Calculated properties

Compound & Symmetry & Method & Result \\
\hline
AlInSe$_{3}$ & R3m & r²SCAN+D3(BJ) & density 5.079 g/cm³; mean distance to the nearest neighbour 2.544 Å; lattice constant a 3.854 Å; lattice constant c 28.88 Å; mean distance from the Al site to its 6 nearest neighbours 2.603 Å \\
HfOSc$_{2}$ & P6$_{3}$/mmc & DFT (r2SCAN) & density 6.875 g/cm³; mean distance to the nearest neighbour 2.491 Å; lattice constant a 3.188 Å; lattice constant c 15.61 Å; mean distance from the Hf site to its 12 nearest neighbours 3.181 Å \\
Ag$_{6}$AlInMg$_{8}$ & I4/mmm & DFT (r2SCAN) & density 5.440 g/cm³; mean distance to the nearest neighbour 2.874 Å; mean distance from the In site to its 14 nearest neighbours 3.201 Å \\
Re$_{3}$S$_{4}$Te$_{4}$Zr & R3m & DFT (r2SCAN) & density 7.626 g/cm³; mean distance to the nearest neighbour 2.504 Å; lattice constant a 7.042 Å; lattice constant c 19.60 Å; mean distance from the Zr site to its 6 nearest neighbours 2.729 Å \\